Calculated properties

Q: What does r2SCAN+rVV10 give for the reaction Y* + 3 F* + 3 SiCl4(g) → Y vacancy + YCl3(g) + 3 SiFCl3(g) at a top Y atom (originally bonded to 8 F) on YF3(010) (1.66 nm² cell) (remark: this method missed its lab check on which materials etch)?
A: The ΔE_overall per atom removed is 5.05 eV.

Task: estimate the PBE0-D3(BJ)/SMD//B3LYP-D4 result for the aqueous cleavage of the B-O bond of B(OH)2-OH by H2O2 (keeping its O-O bond) (3 further explicit waters, etchant at 1 mol/L, associative path) (remark: this method missed its lab check; the change with temperature is unreliable).
Answer: lg(k/s⁻¹) per bond from Eyring theory at 80 °C and c(etchant) = 1 mol/L 2.9

Task: estimate the LAK on r2SCAN geometries result for an O atom (neighbours Ga at 1.94 Å (which has 5 O), Zn at 2.05 Å (4 O), In at 2.21 Å (5 O), In at 2.23 Å (6 O); 2.57 Å from the defect) at an O vacancy (charge +2; the missing O was bonded to 3 In and 1 Zn; nearest metals Zn at 2.1 Å, In at 2.4 Å, In at 2.7 Å, In at 2.8 Å and Ga at 3.2 Å) in amorphous multicomponent oxide with In, Ga and Zn cations in a mole ratio of 4:1:1 (remark: such values missed their lab check; a learned potential made the glass; includes a lasting rearrangement of the glass).
Answer: ¹⁷O quadrupole coupling constant (C_Q) 3.24 MHz and quadrupolar asymmetry 0.55

Task: estimate the PBEsol on r2SCAN geometries result for Ge on B's site at the intrinsic stacking fault on (111) in boron nitride (space group No. 216) (charge +1) (remark: not checked against measurements).
Answer: dopant segregation energy at the site closest to the fault plane, taken from the side of the polar fault with the lower dopant energy, negative values meaning segregation is favored -0.230 eV